Simulation summary

Formula	Symmetry	Method	Remark	Highest optical phonon frequency at Γ [cm^-1]
rhombohedral CdHgSe₅Zn₃	R3m	Stillinger-Weber (force field)	without LO-TO splitting	325
SiH8	I-4m2	vdW-DF-C09	without LO-TO splitting	4098